Formula; Space group; Case; Method; out-of-plane strain normal to (001) [%]
Ge; P43212; +3% biaxial strain in the (001) plane; HSE06; -1.698